Computed values

Te3SeO8 (C2) by r²SCAN -> m_e* 1.06 mₑ
Pb3SnSe2Te2 (Imm2) by r²SCAN (remark: doubtful: the gap is so narrow that the bands may be inverted) -> m_e* 0.19 mₑ
Cs4Se2TeS3 (P1) by PBEsol -> m_e* 0.53 mₑ
SnGa2MgAs4 (I-42m) by r²SCAN -> m_e* 0.06 mₑ
RhTeBr (C2/m) by rVV10 -> m_e* 0.35 mₑ
GaBAl3N5 (Cm) by MS2 -> m_e* 0.38 mₑ
InAl3Zn4N4O4 (P1) by r²SCAN -> m_e* 0.26 mₑ
GeBi2S4 (R-3m) by HLE17 -> m_e* 0.28 mₑ
Ga3Ir3Ti2HfCa3 (Imm2) by vdW-DF (remark: doubtful) -> m_e* 1.02 mₑ
MgS2C2O6F6 (R-3) by LAK -> m_e* 0.86 mₑ
Pd2RbCs3H8 (P-4) by mBEEF -> m_e* 1.09 mₑ
SnTiO3 (P21/m) by r²SCAN (remark: doubtful) -> m_e* 3.37 mₑ